- clean Cu(111) surface, reaction Ru(PhEt)(Et-chd) → Ru(PhEt)* + Et-chd* (Ru(PhEt)(Et-chd) = (1-ethyl-1,4-cyclohexadiene)(ethylbenzene)ruthenium) at a full inhibitor layer of butanethiol (bound by BuSH → C4H9S* + ½ H2; 6.1 per nm²), 1.48 nm² supercell, gas pressure 10 Pa: transition-state theory on r2SCAN+rVV10 (remark: not checked against measurements; a structure isn't fully relaxed; a surface atom is drawn up, over an unknown barrier; from a constrained structure, not a true saddle; its electronic state is in doubt; with estimated vibrations) log10 of the pre-exponential factor for the reaction from the adsorbed state in s⁻¹ at 250 °C 15.9, log10 of the surface reaction rate constant relative to the adsorbed state, k in s⁻¹, T = 250 °C -32.8
- a-HfO<sub>2</sub> surface covered with fluorine at 6.7 atoms/nm², reaction MoO2Cl2 → MoO2Cl* + Cl*, 1.19 nm² supercell, gas pressure 10 Pa: transition-state theory on r2SCAN+rVV10 (remark: this method missed its lab check on sticking probabilities; includes a rearrangement of the surface; one patch of a glass that a learned potential made; the slab has a lower form; with estimated vibrations) log10 of the pre-exponential factor for the reaction from the adsorbed state in s⁻¹ at 250 °C 12.9, log10 of the surface reaction rate constant relative to the adsorbed state, k in s⁻¹, T = 250 °C 0.3